DFT results

1. α-copper gallium oxide: r2SCAN meta-GGA highest hole effective mass in any crystal direction 4.29 m_e, energy separation between the highest and second-highest valence bands at the VBM k-point 1.00 eV, smallest energy separation to the next band among states near the valence band maximum 0.71 eV, energy separation between the VBM and the opposite-spin valence band edge 0.00 eV
2. AlCdAsSe [Pca21, #29]: r2SCAN meta-GGA highest hole effective mass in any crystal direction 1.40 m_e, energy separation between the highest and second-highest valence bands at the VBM k-point 0.05 eV, smallest energy separation to the next band among states near the valence band maximum 0.01 eV, energy separation between the VBM and the opposite-spin valence band edge 0.00 eV
3. chalcopyrite ZGP: r2SCAN meta-GGA highest hole effective mass in any crystal direction 0.40 m_e, energy separation between the highest and second-highest valence bands at the VBM k-point 0.08 eV, smallest energy separation to the next band among states near the valence band maximum 0.01 eV, energy separation between the VBM and the opposite-spin valence band edge 0.00 eV [experiment: hole mass 0.5 m_e (chalcopyrite)]
4. NbCoSr2O6 [Fm-3m, #225]: r2SCAN+U highest hole effective mass in any crystal direction 3.97 m_e, energy separation between the highest and second-highest valence bands at the VBM k-point 0.00 eV, smallest energy separation to the next band among states near the valence band maximum 0.00 eV, energy separation between the VBM and the opposite-spin valence band edge 0.00 eV
5. IrSc3O6 [R-3, #148]: r2SCAN meta-GGA highest hole effective mass in any crystal direction 4.69 m_e, energy separation between the highest and second-highest valence bands at the VBM k-point 0.05 eV, smallest energy separation to the next band among states near the valence band maximum 0.00 eV, energy separation between the VBM and the opposite-spin valence band edge 0.00 eV
6. Dy2TeS2 [Immm]: r2SCAN meta-GGA highest hole effective mass in any crystal direction 1.81 m_e, energy separation between the highest and second-highest valence bands at the VBM k-point 0.38 eV, smallest energy separation to the next band among states near the valence band maximum 0.27 eV, energy separation between the VBM and the opposite-spin valence band edge 0.00 eV
7. Ag2SiTe2Se [Cmc21]: r2SCAN+rVV10 highest hole effective mass in any crystal direction 1.53 m_e, energy separation between the highest and second-highest valence bands at the VBM k-point 0.46 eV, smallest energy separation to the next band among states near the valence band maximum 0.20 eV, energy separation between the VBM and the opposite-spin valence band edge 0.00 eV
8. SnCu3P7 [P21/m, #11]: r2SCAN meta-GGA highest hole effective mass in any crystal direction 1.04 m_e, energy separation between the highest and second-highest valence bands at the VBM k-point 0.51 eV, smallest energy separation to the next band among states near the valence band maximum 0.24 eV, energy separation between the VBM and the opposite-spin valence band edge 0.00 eV
9. Ag5SiO4 [Pnnm]: r2SCAN meta-GGA highest hole effective mass in any crystal direction 2.43 m_e, energy separation between the highest and second-highest valence bands at the VBM k-point 0.11 eV, smallest energy separation to the next band among states near the valence band maximum 0.05 eV, energy separation between the VBM and the opposite-spin valence band edge 0.00 eV
10. RbHg(NO3)Cl2 [P63/mmc]: r2SCAN+rVV10 (remark: or more) highest hole effective mass in any crystal direction 50 m_e
11. ordered Mg0.2Cd0.8O [P3m1, #156]: r2SCAN meta-GGA (remark: or more) highest hole effective mass in any crystal direction 50 m_e